Au5Sn [R32, rhombohedral], Ir substituting for Au (next to 10 Au and 2 Sn), substituted fraction x = 1/20
functional: vdW-DF-cx
remark: doubtful
DOS near EF (about ±0.4 eV): 0.350 states/eV per atom

Pd2CuAl3 [P4/mmm, tetragonal]
functional: PET-MAD-S 1.6 (machine-learned potential)
bulk modulus K: 138 GPa

CaTi2N3 [Immm]
functional: PET-MAD-S 1.6 (machine-learned potential)
formation energy: -1.75 eV per atom

alpha-CaB2H8 [Fddd, orthorhombic], neutral Li interstitial, 44-atom supercell, elemental reference states
functional: MS2
remark: doubtful: it includes the strain energy of another functional's geometry
formation energy E_f: 1.07 eV

ScTaO4 [Pmn21], (100) surface, 5.9 Å film
functional: HISS+SOC
calculated E_gap: 6.50 eV

sodium tetraiodoaluminate [I-4, tetragonal]
functional: PBEsol
remark: without LO-TO splitting
maximum zone-center phonon frequency (no LO-TO splitting): 334 1/cm

CaLa2HfO6 [P21/c, monoclinic], Na substituting for Ca, substituted fraction x = 1/4
functional: r²SCAN+D3(BJ)-ATM
net μ_spin per cell: 1 μ_B
maximum local spin moment: 0.078 μ_B

CoPtCuAl5, film with its surfaces parallel to the (110) planes, ~8 Å thick, outermost Al replaced by Ni
functional: HSE06
DOS near EF (about ±0.2 eV): 0.290 states/eV per atom
spin polarization ratio near the Fermi energy: -16.57 %
maximum local spin moment: 1.926 μ_B